First-principles data

Pt3Ni5Ge3Si5 (space group Cm) by r²SCAN+rVV10 => density of states within about 0.4 eV of the Fermi energy 0.302 states/eV per atom
Ni₄Cu₃ (space group I4/mmm) by HSE06 => theoretical energy band gap 0.00 eV
MgScTiS4 (space group Imma) by vdW-DF2 => density of states within about 0.4 eV of the Fermi energy 0.408 states/eV per atom, spin polarisation near the Fermi level 74.18 %, highest spin moment of any atom 0.806 μB
MgScCu₂Ga₂ (space group P3̄m1), neutral Ga-on-Sc antisite defect (GaSc), 36-atom host supercell by LDA => density of states within about 0.4 eV of the Fermi energy 0.378 states/eV per atom